Relaxed structures from a DFT study of these cases:
- N on O's site with added H near the interface of amorphous Al2O3 on amorphous InGaZnO4
- N on O's site near the interface of amorphous Al2O3 on amorphous InGaZnO4

They can include metastable forms and reference structures, such as a clean host or a free molecule. Learned potentials proposed many of the starting structures, and made any amorphous part.

A periodic cell (Al52Ga20HIn20NO157Zn20, charge +6), relaxed in r2SCAN:
271
Lattice="11 0 0 0 11 0 0 0 25.6374" pbc="T T T"
Ga 8.338 3.618 0.144
O 7.524 9.414 0.338
O 0.27 9.864 0.275
In 2.546 3.82 0.44
Zn 3.534 0.469 0.633
Zn 6.857 0.193 0.679
O 9.013 5.231 0.864
O 5.765 7.162 0.886
Ga 5.768 5.195 0.991
In 10.957 6.076 0.97
In 3.546 7.452 1.112
In 9.4 9.032 1.052
O 5.833 3.161 1.179
O 1.383 7.648 1.193
Zn 10.916 2.801 1.536
O 3.887 5.221 1.492
O 9.011 2.584 1.552
O 3.371 9.787 1.649
O 0.414 0.905 1.74
O 3.139 2.149 1.663
Zn 1.482 9.599 1.825
O 0.759 4.423 2.141
O 5.883 0.284 2.483
O 9.659 7.417 2.508
Ga 5.797 2.121 2.62
Zn 8.495 5.676 2.634
O 8.846 10.397 2.687
O 6.485 5.383 2.825
Ga 10.427 0.214 3.113
O 4.163 7.566 3.139
Zn 4.309 4.732 3.328
Ga 2.819 1.958 3.42
Zn 8.883 2.775 3.42
O 0.485 9.628 3.548
In 4.318 9.881 3.495
In 6.193 7.303 3.641
O 7.15 2.172 3.927
Ga 0.513 4.734 3.949
Ga 10.755 7.886 3.928
O 4.598 2.81 3.967
O 9.53 4.574 4.026
O 1.043 6.532 3.959
O 2.968 0.363 4.269
O 1.603 3.035 4.286
In 7.453 10.894 4.275
O 10.041 1.458 4.39
Zn 2.825 7.032 4.5
O 6.074 9.239 4.451
O 7.874 6.93 5.013
Zn 1.706 10.06 5.035
O 3.57 5.256 5.067
O 3.146 8.774 5.281
Ga 5.933 2.473 5.429
Zn 10.984 2.471 5.69
O 10.566 7.999 5.742
In 8.496 5.063 5.779
O 6.25 0.756 5.884
O 0.477 4.608 5.935
O 5.507 6.82 5.86
H 6.494 6.931 5.91
O 8.651 10.241 5.944
In 2.459 3.797 6.069
O 6.8 3.95 6.186
Zn 5.128 4.983 6.359
In 8.646 8.236 6.609
Zn 0.178 6.365 6.696
In 4.725 8.593 6.653
O 4.302 3.081 6.811
O 0.93 10.504 6.77
O 1.465 2.258 7.094
O 9.664 2.367 7.223
In 9.917 0.176 7.316
Zn 2.565 0.633 7.255
O 9.264 6.138 7.385
O 4.217 10.502 7.373
O 1.636 7.281 7.574
O 6.781 8.73 7.623
In 6.497 10.866 7.732
Ga 0.909 8.944 7.808
O 5.096 5.366 8.38
O 10.127 8.947 8.398
Ga 4.401 2.497 8.566
O 8.338 0.297 8.683
O 6.095 1.833 8.668
In 8.034 2.554 8.659
In 0.222 2.881 8.781
N 6.207 5.783 8.806
O 4.353 8.18 8.829
O 7.096 4.925 8.953
O 3.248 1.099 9.142
Zn 2.658 7.233 9.15
O 2.026 9.534 9.242
Ga 3.886 10.06 9.226
O 10.921 0.847 9.342
Zn 9.197 5.645 9.307
O 9.459 3.745 9.633
In 6.292 8.17 9.743
O 5.672 10.323 9.809
O 1.594 3.905 9.903
Zn 1.562 0.153 10.147
O 4.304 3.428 10.147
Ga 9.869 8.133 10.083
O 10.776 6.556 10.208
O 8.161 7.338 10.168
Zn 6.057 1.135 10.628
In 9.344 0.302 10.66
O 7.881 1.799 10.766
O 2.889 6.451 10.823
Ga 2.693 2.846 11.008
Ga 4.217 5.067 11.012
O 5.489 6.326 11.281
O 9.893 9.454 11.355
In 1.022 5.421 11.507
O 1.924 1.33 11.568
O 3.355 9.465 11.732
In 9.061 3.114 11.855
Ga 4.21 7.68 11.942
Zn 7.587 6.534 11.956
O 5.87 8.634 12.115
O 10.907 3.79 12.248
O 5.101 1.279 12.252
O 3.081 4.214 12.263
O 8.008 4.78 12.405
O 10.024 1.113 12.575
Zn 4.92 10.395 12.586
Ga 0.841 1.256 13.047
O 8.282 7.89 13.226
Ga 9.826 8.963 13.189
O 0.557 8.268 13.327
Ga 2.266 9.155 13.283
O 3.286 7.43 13.463
O 0.802 5.634 13.608
Ga 5.923 2.093 13.665
O 7.78 2.331 13.742
O 5.775 3.921 13.819
Ga 6.689 8.569 13.883
O 1.466 10.768 13.874
Zn 3.895 4.362 13.992
Al 0.066 4.098 14.081
Al 7.654 4.232 14.061
O 6.261 10.343 14.128
O 1.027 2.597 14.219
Al 0.655 7.032 14.616
O 9.51 10.019 14.635
In 9.184 1.101 14.815
O 9.399 4.004 14.778
O 7.372 5.707 15.031
O 3.158 9.344 15.013
Al 3.643 7.614 15.318
O 5.692 7.72 15.265
O 5.311 1.571 15.369
O 4.075 5.797 15.376
O 10.184 7.309 15.526
Al 1.973 10.501 15.637
Al 6.132 0.039 15.749
O 3.099 3.524 15.684
O 1.953 6.906 15.742
Al 5.772 5.849 15.881
Al 1.327 2.562 16.022
O 0.671 4.336 15.982
Al 8.633 6.56 16.008
Al 2.375 5.178 16.113
O 2.25 1.094 16.24
Al 9.84 9.04 16.163
O 7.787 0.385 16.26
O 10.478 1.976 16.284
O 8.165 8.306 16.329
O 0.512 9.702 16.329
Al 4.588 2.846 16.434
Al 9.743 3.642 16.636
O 5.728 4.194 16.718
O 5.511 9.828 16.842
Al 6.52 8.312 16.984
O 8.039 2.889 17.203
O 8.898 5.223 17.162
O 3.924 7.737 17.294
O 6.608 6.474 17.406
Al 7.249 4.417 17.613
O 2.727 10.243 17.633
Al 7.877 1.248 17.806
O 4.245 2.033 17.92
O 2.493 5.265 17.854
Al 4.168 9.369 17.879
O 1.491 2.634 17.997
Al 0.992 9.633 18.044
Al 2.605 1.114 18.114
Al 2.723 6.934 18.358
O 10.14 9.138 18.42
O 10.289 3.55 18.456
O 1.36 8.012 18.58
O 6.453 0.631 18.655
O 9.327 0.872 18.733
Al 10.877 1.852 18.723
Al 1.151 4.347 18.668
O 6.763 8.58 18.747
O 0.868 0.249 18.809
O 0.111 5.778 18.898
Al 9.439 5.09 19.221
Al 7.205 6.856 19.176
O 7.45 4.8 19.327
O 8.944 6.885 19.337
Al 10.689 7.477 19.272
Al 5.074 1.593 19.461
Al 9.466 10.327 19.603
O 4.548 9.402 19.653
Al 6.376 10.047 19.806
O 3.329 0.936 19.863
O 3.466 6.776 19.949
O 1.936 4.242 20.325
O 5.923 2.89 20.437
O 5.966 6.462 20.398
O 0.464 1.935 20.456
O 7.997 10.236 20.507
Al 0.984 0.199 20.706
Al 6.149 4.692 20.789
Al 4.837 7.819 20.756
O 5.568 0.426 20.898
O 9.755 4.71 20.936
O 2.105 9.774 20.863
Al 3.764 10.541 20.94
O 0.1 7.505 21.001
O 10.462 10.339 21.023
Al 2.958 5.509 21.071
Al 1.349 3.009 21.466
O 6.174 8.863 21.504
O 4.39 4.658 21.721
Al 6.555 1.749 21.751
Al 0.043 5.79 21.805
Al 1.678 8.165 21.764
O 3.62 8.172 22.06
Al 7.627 9.622 22.121
O 8.228 2.308 22.187
O 1.805 6.285 22.15
O 7.19 4.849 22.305
Al 8.868 4.129 22.368
O 0.987 0.462 22.525
O 2.712 2.438 22.513
O 0.463 3.977 22.594
Al 10.621 10.196 22.822
O 3.888 10.912 22.765
Al 4.143 3.381 22.924
O 9.077 9.036 22.961
O 7.091 0.11 23.083
O 5.594 2.373 23.131
O 9.809 5.913 23.113
Al 2.469 0.82 23.294
O 0.8 8.857 23.279
Al 8.538 1.455 23.747
Al 6.607 5.741 23.715
Al 9.281 7.433 23.746
Al 4.145 7.912 23.687
Al 5.383 10.807 23.725
O 5.075 6.479 23.91
O 9.326 3.469 24.129
O 9.967 0.437 24.165
Al 0.098 3.868 24.263
O 7.604 7.132 24.258
O 5.359 9.123 24.319
O 4.077 3.472 24.708
O 2.832 8.029 24.84
O 2.133 0.472 24.959
Al 5.71 2.593 25.008
Al 1.047 8.392 25
O 7.482 1.894 25.144
O 6.693 4.534 25.07
O 5.194 0.769 25.246
O 1.078 5.053 25.153
O 10.288 7.648 25.213
Al 6.523 8.147 25.242
O 0.594 2.516 25.314
Al 0.41 0.677 25.45

A periodic cell (Al52Ga20HIn20NO157Zn20, charge +6), relaxed in r2SCAN:
271
Lattice="11 0 0 0 11 0 0 0 25.6374" pbc="T T T"
Ga 8.312 3.642 0.158
O 7.515 9.443 0.324
O 0.272 9.881 0.285
In 2.532 3.841 0.422
Zn 3.522 0.467 0.626
Zn 6.859 0.224 0.698
O 5.714 7.153 0.778
O 8.978 5.243 0.913
Ga 5.752 5.23 0.984
In 10.935 6.099 0.979
In 9.392 9.064 1.026
In 3.56 7.474 1.102
O 5.816 3.183 1.174
O 1.397 7.654 1.184
O 8.996 2.568 1.537
Zn 10.893 2.829 1.539
O 3.858 5.24 1.459
O 3.137 2.159 1.649
O 3.359 9.807 1.669
O 0.415 0.933 1.763
Zn 1.468 9.578 1.845
O 0.763 4.442 2.138
O 9.701 7.458 2.442
O 5.896 0.315 2.525
Ga 5.73 2.154 2.619
Zn 8.431 5.808 2.653
O 8.808 10.413 2.688
O 6.406 5.421 2.842
Ga 10.39 0.233 3.104
O 4.179 7.581 3.143
Zn 4.299 4.771 3.286
Ga 2.727 1.933 3.38
Zn 8.807 2.786 3.393
In 4.307 9.871 3.517
O 0.445 9.647 3.553
Ga 0.475 4.737 3.94
In 6.143 7.258 3.92
Ga 10.685 7.912 3.944
O 7.048 2.314 3.957
O 4.498 2.828 3.965
O 9.511 4.554 3.982
O 0.972 6.549 3.999
O 2.946 0.375 4.28
O 1.499 2.983 4.271
In 7.431 10.937 4.287
O 9.929 1.446 4.391
Zn 2.776 7.073 4.461
O 6.034 9.292 4.563
O 8.1 6.98 4.745
O 3.447 5.251 4.994
Zn 1.683 10.052 5.027
O 3.125 8.784 5.284
Ga 5.773 2.475 5.414
Zn 10.929 2.426 5.682
In 8.55 5.181 5.694
O 10.545 8.056 5.77
O 6.26 0.821 5.902
O 0.429 4.6 5.935
O 5.574 6.819 5.903
In 2.413 3.757 6.014
O 8.573 10.26 6.005
O 6.81 4.009 6.174
Zn 4.915 5.155 6.33
In 8.558 8.214 6.541
In 4.791 8.561 6.614
Zn 0.195 6.394 6.657
O 4.348 3.161 6.785
O 0.946 10.486 6.785
O 1.488 2.234 7.075
Zn 2.587 0.597 7.235
H 6.766 4.04 7.154
O 9.708 2.272 7.268
O 4.257 10.478 7.344
In 9.938 0.076 7.376
O 9.246 6.174 7.355
O 1.661 7.254 7.579
O 6.822 8.737 7.68
In 6.537 10.859 7.708
Ga 0.949 8.921 7.823
O 5.033 5.447 8.376
O 10.182 8.953 8.438
Ga 4.439 2.503 8.549
O 6.158 1.876 8.633
O 7.07 4.953 8.714
O 8.361 0.223 8.755
In 8.151 2.413 8.76
In 0.265 2.849 8.785
N 6.155 5.807 8.809
O 4.396 8.183 8.859
O 3.283 1.123 9.102
Zn 2.729 7.19 9.126
O 2.075 9.544 9.23
Ga 3.926 10.046 9.185
Zn 9.197 5.631 9.275
O 10.947 0.832 9.4
O 9.483 3.742 9.639
In 6.331 8.202 9.777
O 5.687 10.36 9.795
O 1.628 3.886 9.896
O 4.346 3.436 10.131
Ga 9.891 8.099 10.088
Zn 1.608 0.129 10.168
O 10.794 6.518 10.19
O 8.18 7.292 10.166
Zn 6.071 1.129 10.631
In 9.392 0.25 10.73
O 7.913 1.748 10.827
O 2.923 6.434 10.822
Ga 2.735 2.83 10.994
Ga 4.253 5.052 11.048
O 5.516 6.302 11.348
O 9.902 9.394 11.39
In 1.044 5.403 11.499
O 1.974 1.317 11.575
O 3.35 9.461 11.754
In 9.096 3.089 11.891
Ga 4.214 7.676 11.937
Zn 7.583 6.498 11.961
O 5.877 8.65 12.077
O 10.948 3.762 12.248
O 5.108 1.286 12.25
O 3.104 4.186 12.265
O 8.027 4.748 12.407
O 10.062 1.099 12.609
Zn 4.904 10.402 12.587
Ga 0.887 1.25 13.058
O 8.272 7.861 13.229
Ga 9.829 8.915 13.224
O 0.57 8.251 13.346
Ga 2.274 9.138 13.302
O 3.305 7.418 13.466
O 0.814 5.624 13.601
Ga 5.939 2.079 13.67
O 7.797 2.31 13.757
O 5.79 3.907 13.818
Ga 6.683 8.559 13.867
O 1.486 10.758 13.887
Zn 3.909 4.34 14.002
Al 0.093 4.087 14.086
Al 7.668 4.213 14.067
O 6.255 10.332 14.118
O 1.059 2.592 14.228
Al 0.666 7.01 14.627
O 9.514 9.993 14.653
In 9.206 1.076 14.829
O 9.42 3.988 14.771
O 7.385 5.69 15.029
O 3.172 9.329 15.024
Al 3.657 7.6 15.322
O 5.701 7.706 15.255
O 5.317 1.557 15.37
O 4.087 5.782 15.379
O 10.191 7.295 15.53
Al 6.137 0.023 15.745
O 3.114 3.512 15.693
O 1.968 6.891 15.746
Al 1.991 10.489 15.652
Al 5.784 5.833 15.878
Al 1.345 2.554 16.032
O 0.688 4.33 15.981
Al 8.637 6.549 16.01
Al 2.393 5.166 16.122
O 2.266 1.086 16.248
Al 9.851 9.026 16.192
O 7.79 0.369 16.258
O 10.495 1.966 16.289
O 8.174 8.292 16.335
O 0.526 9.691 16.333
Al 4.6 2.83 16.441
Al 9.751 3.631 16.634
O 5.74 4.178 16.716
O 5.516 9.813 16.834
Al 6.528 8.3 16.982
O 8.047 2.873 17.195
O 8.903 5.208 17.158
O 3.933 7.725 17.296
O 6.614 6.463 17.4
Al 7.258 4.4 17.611
O 2.737 10.232 17.635
Al 7.876 1.234 17.805
O 4.253 2.025 17.928
O 2.501 5.255 17.863
Al 4.178 9.358 17.879
O 1.5 2.63 17.998
Al 1.005 9.627 18.049
Al 2.613 1.108 18.122
Al 2.728 6.927 18.361
O 10.14 9.132 18.404
O 10.293 3.542 18.451
O 1.363 8.005 18.58
O 6.453 0.616 18.651
O 9.33 0.861 18.724
Al 10.88 1.844 18.713
Al 1.15 4.342 18.668
O 6.765 8.57 18.744
O 0.873 0.245 18.804
O 0.109 5.774 18.88
Al 9.441 5.084 19.217
Al 7.206 6.846 19.173
O 7.457 4.789 19.322
O 8.945 6.879 19.329
Al 10.691 7.467 19.267
Al 5.08 1.579 19.469
Al 9.465 10.319 19.598
O 4.55 9.393 19.651
Al 6.375 10.033 19.808
O 3.332 0.925 19.867
O 3.464 6.77 19.954
O 1.914 4.246 20.332
O 0.458 1.933 20.448
O 5.94 2.873 20.436
O 5.963 6.449 20.387
O 7.997 10.235 20.504
Al 0.98 0.2 20.703
Al 6.147 4.679 20.785
Al 4.84 7.809 20.758
O 5.569 0.413 20.899
O 9.761 4.711 20.931
O 2.092 9.777 20.851
Al 3.76 10.523 20.945
O 0.101 7.499 20.995
O 10.46 10.334 21.017
Al 2.954 5.502 21.071
Al 1.332 3.008 21.468
O 6.183 8.852 21.492
O 4.385 4.63 21.69
Al 6.564 1.734 21.758
Al 0.046 5.789 21.807
Al 1.675 8.17 21.759
O 3.613 8.209 22.041
Al 7.622 9.628 22.12
O 8.235 2.313 22.193
O 1.809 6.287 22.154
O 7.191 4.847 22.296
Al 8.868 4.136 22.365
O 0.977 0.469 22.52
O 2.699 2.441 22.507
O 0.447 3.974 22.6
Al 10.616 10.204 22.821
O 3.879 10.923 22.766
Al 4.138 3.374 22.911
O 9.074 9.047 22.962
O 7.084 0.121 23.075
O 5.586 2.364 23.129
O 9.802 5.915 23.107
Al 2.459 0.827 23.289
O 0.796 8.865 23.274
Al 6.597 5.751 23.695
Al 9.278 7.439 23.738
Al 4.144 7.92 23.665
Al 5.377 10.826 23.726
Al 8.544 1.482 23.762
O 5.053 6.467 23.786
O 9.311 3.48 24.145
O 9.965 0.45 24.175
O 7.597 7.143 24.244
Al 0.08 3.88 24.271
O 5.36 9.132 24.293
O 4.062 3.473 24.694
O 2.837 8.049 24.826
O 2.123 0.485 24.955
Al 5.697 2.607 25.006
Al 1.052 8.401 24.996
O 7.466 1.908 25.146
O 6.676 4.55 25.062
O 1.048 5.073 25.154
O 10.289 7.662 25.201
Al 6.527 8.175 25.222
O 5.187 0.774 25.258
O 0.588 2.532 25.324
Al 0.408 0.693 25.459

A periodic cell (Al52Ga20HIn20NO157Zn20, charge +6), relaxed in r2SCAN:
271
Lattice="11 0 0 0 11 0 0 0 25.6374" pbc="T T T"
Ga 8.278 3.642 0.227
O 0.266 9.83 0.25
O 7.503 9.419 0.318
In 2.518 3.823 0.491
Zn 6.871 0.211 0.709
Zn 3.517 0.474 0.676
O 5.671 7.105 0.742
Ga 5.739 5.196 1.018
O 8.917 5.24 0.996
In 10.902 6.06 1.001
In 9.385 9.027 1.019
In 3.539 7.432 1.128
O 5.829 3.145 1.196
O 1.381 7.618 1.181
O 9.009 2.543 1.544
O 3.849 5.203 1.511
Zn 10.913 2.777 1.553
O 0.401 0.875 1.713
O 3.132 2.136 1.716
O 3.377 9.79 1.69
Zn 1.486 9.562 1.804
O 0.741 4.411 2.144
O 9.739 7.439 2.435
O 5.929 0.3 2.553
O 8.815 10.373 2.648
Ga 5.801 2.149 2.674
Zn 8.457 5.808 2.779
O 6.379 5.371 2.859
Ga 10.406 0.163 3.07
O 4.202 7.571 3.154
Zn 8.898 2.797 3.41
Zn 4.353 4.742 3.353
Ga 2.842 1.946 3.482
O 0.495 9.617 3.524
In 4.309 9.833 3.554
Ga 10.756 7.88 3.907
O 7.147 2.312 3.963
O 4.591 2.804 4.04
Ga 0.527 4.718 3.978
O 1.039 6.516 3.998
In 6.111 7.168 3.995
O 9.59 4.525 4.086
O 10.02 1.414 4.317
O 1.61 3.075 4.281
In 7.432 10.9 4.259
O 2.963 0.356 4.357
Zn 2.839 7.014 4.516
O 6.049 9.227 4.59
O 8.101 6.85 4.687
O 3.622 5.283 5.067
Zn 1.68 9.978 5.051
O 3.165 8.748 5.298
Ga 5.97 2.539 5.487
Zn 0.084 2.332 5.561
O 10.545 8.048 5.709
In 8.488 5.078 5.782
O 6.273 0.808 5.86
O 8.667 10.238 5.868
O 5.696 6.742 6.043
In 2.515 3.842 6.08
O 0.551 4.636 6.058
In 8.551 8.214 6.436
O 6.945 3.857 6.453
Zn 5.175 5.032 6.569
Zn 0.206 6.443 6.624
In 4.868 8.529 6.604
O 0.961 10.483 6.785
O 1.565 2.139 6.887
O 4.324 3.241 6.96
Zn 2.713 0.581 7.073
O 9.737 2.327 7.093
In 9.92 0.149 7.276
O 9.226 6.263 7.329
O 4.306 10.425 7.3
O 1.613 7.323 7.622
O 6.88 8.833 7.644
In 6.473 10.961 7.718
Ga 0.959 9.005 7.922
In 7.999 2.706 8.432
O 10.163 9.099 8.446
In 0.352 2.949 8.493
O 8.34 0.42 8.641
O 6.018 1.927 8.649
O 5.084 5.364 8.685
Ga 4.177 2.611 8.755
O 4.446 8.207 8.875
N 6.213 5.834 9.025
O 3.33 0.965 9.07
O 7.142 5.019 9.108
Zn 2.787 7.226 9.068
Zn 9.315 5.811 9.234
Ga 3.942 10.082 9.161
O 0.007 1 9.32
O 2.288 3.512 9.298
O 9.597 3.888 9.336
O 2.085 9.57 9.321
In 6.402 8.286 9.702
O 5.729 10.372 9.829
Zn 1.686 0.341 10.06
Ga 9.851 8.311 10.095
O 8.213 7.391 10.212
O 10.832 6.78 10.271
Zn 6.29 1.195 10.504
O 4.713 3.374 10.464
In 9.409 0.48 10.573
O 8.028 2.067 10.645
O 2.986 6.487 10.79
Ga 2.023 3.203 11.129
Ga 4.272 5.052 11.144
H 4.732 2.704 11.203
O 0.409 4.039 11.425
O 9.821 9.621 11.392
In 9.432 3.362 11.52
O 1.986 1.452 11.601
O 5.535 6.259 11.562
In 1.104 6.048 11.755
O 3.382 9.478 11.803
Zn 7.585 6.488 11.96
Ga 4.263 7.702 11.953
O 5.252 1.337 12.135
O 5.903 8.669 12.062
O 2.999 4.324 12.296
O 8.299 4.78 12.423
Zn 4.992 10.452 12.419
O 10.097 1.407 12.465
Ga 0.877 1.25 13.044
O 8.28 7.874 13.226
Ga 9.783 8.981 13.157
O 0.526 8.191 13.273
Ga 2.26 9.158 13.272
O 3.196 7.365 13.397
O 0.392 5.636 13.642
Ga 5.96 2.063 13.655
O 5.803 3.911 13.697
O 7.77 2.296 13.823
Ga 6.683 8.578 13.845
O 1.396 10.742 13.881
Al 7.721 4.165 14
Zn 3.926 4.285 13.985
O 6.256 10.353 14.086
O 0.975 2.683 14.161
Al 0.036 4.141 14.419
O 9.519 10.032 14.616
Al 0.547 7.042 14.689
In 9.162 1.102 14.805
O 9.372 3.925 14.881
O 7.391 5.662 14.967
O 3.097 9.287 14.998
O 5.655 7.687 15.195
O 5.29 1.543 15.341
O 4.076 5.761 15.346
Al 3.617 7.57 15.273
O 10.128 7.306 15.645
Al 6.121 0.01 15.721
O 3.11 3.481 15.674
O 1.937 6.827 15.671
Al 1.946 10.461 15.655
Al 5.789 5.807 15.794
Al 1.327 2.538 16.043
O 0.748 4.337 16.051
Al 2.448 5.149 16.137
Al 8.544 6.545 16.07
O 2.234 1.071 16.213
Al 9.774 9.056 16.198
O 7.776 0.335 16.264
O 10.475 1.961 16.274
O 8.091 8.329 16.285
O 0.474 9.677 16.325
Al 4.584 2.788 16.436
Al 9.594 3.517 16.734
O 5.709 4.16 16.665
O 5.456 9.8 16.79
Al 6.457 8.29 16.951
O 8.834 5.148 17.172
O 7.955 2.813 17.263
O 6.626 6.444 17.326
O 3.894 7.706 17.271
Al 7.181 4.369 17.628
O 2.693 10.214 17.6
Al 7.828 1.157 17.834
O 4.233 1.997 17.928
O 2.508 5.242 17.874
Al 4.139 9.343 17.867
O 1.472 2.606 17.996
Al 0.96 9.607 18.044
Al 2.586 1.083 18.129
Al 2.712 6.916 18.375
O 10.101 9.116 18.398
O 10.242 3.49 18.47
O 1.328 7.977 18.543
O 6.4 0.548 18.646
O 9.305 0.825 18.731
Al 1.127 4.328 18.654
O 6.7 8.531 18.714
O 0.849 0.223 18.805
Al 10.856 1.809 18.756
O 0.061 5.742 18.82
Al 9.396 5.064 19.207
Al 7.159 6.82 19.168
Al 10.66 7.434 19.238
O 7.401 4.78 19.322
O 8.904 6.861 19.29
Al 5.056 1.541 19.49
O 4.499 9.357 19.637
Al 9.435 10.285 19.618
Al 6.329 9.982 19.817
O 3.294 0.896 19.862
O 3.413 6.753 19.971
O 1.859 4.233 20.33
O 5.906 6.41 20.365
O 0.441 1.901 20.467
O 5.936 2.822 20.452
O 7.959 10.193 20.497
Al 0.962 0.166 20.721
Al 6.104 4.638 20.805
Al 4.799 7.775 20.768
O 2.064 9.741 20.839
O 5.521 0.371 20.889
O 9.731 4.702 20.912
O 0.085 7.458 20.961
O 10.435 10.312 21.029
Al 3.733 10.494 20.954
Al 2.917 5.472 21.082
Al 1.302 2.991 21.483
O 6.157 8.808 21.457
O 4.342 4.581 21.676
Al 6.548 1.669 21.815
Al 0.013 5.769 21.804
Al 1.647 8.143 21.762
O 3.58 8.193 22.049
Al 7.573 9.61 22.129
O 8.225 2.308 22.222
O 1.773 6.258 22.166
O 7.163 4.833 22.296
Al 8.851 4.151 22.37
O 0.969 0.429 22.532
O 2.664 2.433 22.527
O 0.388 3.949 22.602
Al 10.585 10.181 22.84
O 3.851 10.903 22.77
Al 4.108 3.362 22.948
O 6.985 0.089 23.03
O 9.034 9.032 22.967
O 5.561 2.365 23.147
O 9.742 5.893 23.081
Al 2.443 0.811 23.311
O 0.759 8.821 23.265
Al 6.563 5.72 23.709
O 5.005 6.403 23.716
Al 9.237 7.417 23.74
Al 4.116 7.869 23.671
Al 8.633 1.604 23.822
Al 5.334 10.783 23.754
O 9.966 0.45 24.18
O 9.303 3.458 24.183
O 7.557 7.118 24.243
Al 0.088 3.846 24.291
O 5.334 9.082 24.288
O 4.033 3.441 24.732
O 2.815 8 24.829
O 2.134 0.453 24.974
Al 5.684 2.577 25.026
Al 1.032 8.343 24.992
O 6.654 4.525 25.075
O 7.461 1.889 25.157
O 1.031 5.051 25.166
O 10.263 7.61 25.191
Al 6.508 8.156 25.24
O 5.178 0.745 25.275
O 0.602 2.498 25.32
Al 0.415 0.654 25.466
